Simulation summary

α-cristobalite SiO2(101) with 2.4 OSiMe3 and 2.4 OH per nm², N atom (in N2O; bonded to N, and to C of the surface; accepting an H bond from O) of reacted N2O (turned into CH3N2O (with CH3 from the slab, on Si)), coverage 0.61 per nm² / r2SCAN ΔSCF on r2SCAN+rVV10 geometries (remark: not checked against measurements; one of several forms of this termination; other products may be lower; less sure, as electrons probably drifted into a level that the hole pulls down) / N 1s binding energy shift relative to N bonded to N in gas-phase N2O -3.37 eV / final-state relaxation contribution to the N 1s chemical shift referenced to N bonded to N in the free N2O molecule -2.18 eV
a-Si3N4 slab terminated by NH2 (4.3 nm⁻²) and NH (4.3 nm⁻²), reaction N-H* + MoCl5 → N-MoCl4* + HCl at a full inhibitor layer of 1,2-ethanedithiol (bound by ethanedithiol + NH2* → C2H5S2* + NH3; 3.4 per nm²), 1.16 nm² slab cell, gas phase at 10 Pa / transition-state theory on optB88-vdW//r2SCAN+rVV10 (remark: not checked against measurements; its edge-sharing tetrahedra may be unusually reactive; one patch of a glass that a learned potential made; the reference layer relaxed to a lower form; the slab has a lower form; with estimated vibrations) / log10[k(400 °C)/s⁻¹] for the adsorbed precursor state reacting -5.0
amorphous InGaZnO4 (a-InGaZnO4), Ga atom (bonded to 4 O at 1.79 to 1.89 Å), defect-free, melt-quenched sample 7 / HSE06 on r2SCAN geometries (remark: such values missed their lab check; a learned potential made the glass) / nuclear quadrupole coupling constant C_Q of ⁷¹Ga -18.5 MHz
fluorinated m-HfO2(-111) slab with 18.3 F atoms per nm² of surface, N atom (bonded to 2 C and Hf; one of 2 alike) of intact adsorbed Hf(NMe2)4, surface coverage 0.76 nm⁻² / r2SCAN ΔSCF on r2SCAN+rVV10 geometries (remark: not checked against measurements; the surface is metastable, as it has a lower form; a bond of the surface opens) / N 1s core-electron binding energy shift (ΔCEBE) relative to N coordinated by 2 C and one Hf in the free TDMAH molecule 1.79 eV / initial-state N 1s binding energy shift (vs. N bound to 2 C and Hf in gaseous TDMAH) 2.67 eV / N 1s binding-energy shift due to final-state effects, relative to nitrogen bonded to 2 C and Hf in gaseous tetrakis(dimethylamido)hafnium -0.88 eV
amorphous multicomponent oxide with In, Ga and Zn cations in a mole ratio of 1:2:1, O atom (bonded to 1 In and 2 Ga; 3.68 Å from the defect) at an O vacancy holding one H (charge -1; as H on metal; the missing O was bonded to 3 Ga; nearest metals Ga at 1.4 Å, Zn at 2.0 Å, Ga at 2.3 Å, Zn at 3.0 Å and Ga at 3.2 Å) / r²SCAN (remark: such values missed their lab check; a learned potential made the glass; metals trap two of the electrons, and in HSE06 such forms are almost never as stable as charge +1) / C_Q (e²qQ/h) of ¹⁷O 5.64 MHz / electric field gradient asymmetry parameter 0.53
(001)-(2×1) surface of Si0.5Ge0.5 strained to silicon (−2.0%), hydrogen-terminated away from the reaction site, reaction SiHCl3(g) → SiHCl2* + Cl* (dissociative adsorption) at the two atoms of one dimer (bare Si and bare Si), in-plane supercell area 2.36 nm² / HSE06-D3(BJ)//r2SCAN+rVV10 (remark: r2SCAN+rVV10 missed its lab check on barriers; one random arrangement of the alloy) / activation energy with respect to the adsorbed reactant 0.24 eV / relative energy of the transition state (zero = separated reactants) -0.36 eV / barrier for the reverse reaction 2.28 eV / energetic span δE, max(Ej − Ei) with state j after state i 0.24 eV
m-zirconium(IV) oxide, sulfur dopant on an oxygen site (S_O), O site with Zr coordination number 3 and average bond distance 2.09 Å, supercell moment 0 μB for charge +2, 1 μB for charge +1 / DD-r2SCAN (remark: it has rearranged away from the named sites; a lower electronic state was found; one charge is never the lowest (negative U); such values missed their lab check) / vertical transition energy for radiative electron capture, initial charge state +2 0.90 eV / vertical photoionisation energy for electron release from charge state +1 5.51 eV
diamond cubic elemental silicon (#227), substitutional tantalum dopant (Ta_Si), uncharged, spin moment 1 μB per defect, 1e20 defects per cm³ / HSE06 (partly with r2SCAN force constants) + T-matrix and Boltzmann transport (remark: the same calculation in r2SCAN missed its lab check; leaves out scattering by the defect's spin or reorientation; rough, as its electronic state depends on the k-points) / lattice thermal conductivity at 300 K with defect scattering from the mass difference only 63.7 W m⁻¹ K⁻¹ / lattice thermal conductivity κL at 300 K including only the force-constant perturbation of the defect 80.7 W m⁻¹ K⁻¹